With PBEsol, we obtain for the anatase polymorph of TiO₂ with substitution of 1 Ti by Y and 1 O by F in every 16 formula units (lowest arrangement found, stress-free, space group Pm, the ideal anatase cell's axes a ≤ b) (remark: the same calculation in r2SCAN+rVV10 missed its lab check; the cell is polar, so this may be a frozen ferroelectric's response) a frequency of the soft mode polarized along a of 238 1/cm, a frequency of the soft mode polarized along b of 159 1/cm, a soft-mode frequency ωs in the c direction of 278 1/cm, a soft-mode share of the a-axis lattice permittivity of 0.59, a ratio of the soft-mode dielectric strength to the ionic permittivity along b of 0.12 and a relative contribution of the soft mode to the lattice dielectric constant along c of 0.13. With r2SCAN+rVV10, we obtain for the etch step *Hf + *OH + HI(g) → *Hf-I + H2O(g) (HI turning OH into H2O) on amorphous HfO2 with 6.7 OH per nm² (1.19 nm² cell) (remark: one patch of a glass that a learned potential made) a change in zero-point energy from the separated reactants to the separated products of 0.07 eV.